DFT results

Cr3H9S2O15 [P1] by r2SCAN+U+rVV10 -> m*_e (∥ layers) 8.2 m0, m_e* (DOS) 4.8 m0, 300 K effective density of conduction-band states N_C 2.6e+20 per cm³, energy of the next same-spin conduction band above the lowest conduction band 0.09 eV, effective hole mass 48 m0, effective mass of holes within the layers 43 m0